ordered Hf0.75Zr0.25Pd3 in P4/mmm by r²SCAN → DOS(E_F) (with SOC) 0.16 per eV per atom
Sc2HfNiIr2Al3 in Amm2 by r²SCAN → DOS(E_F) (with SOC) 0.58 per eV per atom, atomisation energy per atom including spin-orbit effects 5.57 eV atom⁻¹
ordered Sr0.5Ca0.5Au3 in Pm-3 by r²SCAN → DOS(E_F) (with SOC) 0.31 per eV per atom
YZrPt6 in P4/mmm by r²SCAN → DOS(E_F) (with SOC) 0.43 per eV per atom, atomisation energy per atom including spin-orbit effects 6.14 eV atom⁻¹
Ta2NbIn in P4/mmm by r²SCAN → DOS(E_F) (with SOC) 0.46 per eV per atom
BaPt4In6 in P-6m2 by r²SCAN → DOS(E_F) (with SOC) 0.34 per eV per atom
Ti3Co2Ir in P4/mmm by r²SCAN → DOS(E_F) (with SOC) 0.65 per eV per atom, atomisation energy per atom including spin-orbit effects 5.53 eV atom⁻¹
Ta5Mo4Mn in P4/mmm by r²SCAN → DOS(E_F) (with SOC) 0.51 per eV per atom
RuAgSn4 in I4/mcm by r²SCAN → DOS(E_F) (with SOC) 0.40 per eV per atom
La2Pt3Ga6 in P-62m by r²SCAN → DOS(E_F) (with SOC) 0.50 per eV per atom
NiPt12O16 in P-1 by r2SCAN+U → DOS(E_F) (with SOC) 0.33 per eV per atom
HfNiRu2B in P4/mmm by r²SCAN → DOS(E_F) (with SOC) 0.24 per eV per atom, atomisation energy per atom including spin-orbit effects 6.32 eV atom⁻¹
La3Sn2O in Pnma by r²SCAN → DOS(E_F) (with SOC) 0.38 per eV per atom
La2Ir3AlSi4 in P-4m2 by r²SCAN → DOS(E_F) (with SOC) 0.56 per eV per atom, atomisation energy per atom including spin-orbit effects 5.86 eV atom⁻¹
YPt2In in P6_3/mmc by r²SCAN → DOS(E_F) (with SOC) 0.56 per eV per atom
TaIrGa in P-62m by r²SCAN → DOS(E_F) (with SOC) 0.35 per eV per atom
Mg6Rh5Pt in Immm by r²SCAN → DOS(E_F) (with SOC) 0.41 per eV per atom, atomisation energy per atom including spin-orbit effects 4.02 eV atom⁻¹
La5PdTe4 in I4/mmm by r2SCAN+rVV10 → DOS(E_F) (with SOC) 0.72 per eV per atom
FeNi9Sb2 in P4/mmm by r²SCAN → DOS(E_F) (with SOC) 0.79 per eV per atom
KUTiTe5 in Pmma by r2SCAN+rVV10 → DOS(E_F) (with SOC) 0.30 per eV per atom
Zr3RhIrIn3 in P-6 by r²SCAN → DOS(E_F) (with SOC) 0.34 per eV per atom
Ba2USe2S2 in I4/mmm by r2SCAN+rVV10 → DOS(E_F) (with SOC) 0.56 per eV per atom
BaEuAu2 in Pmn2_1 by r²SCAN → DOS(E_F) (with SOC) 0.81 per eV per atom
CoPtBe2 in Fm-3m by r²SCAN → DOS(E_F) (with SOC) 0.22 per eV per atom, atomisation energy per atom including spin-orbit effects 4.90 eV atom⁻¹